Simulation summary

formula & space group & theory & total-energy difference E − E_P63mc [meV/atom] \\
\hline
CSi & P6$_{3}$/mmc & GFN1-xTB (tight binding) & 853.9 \\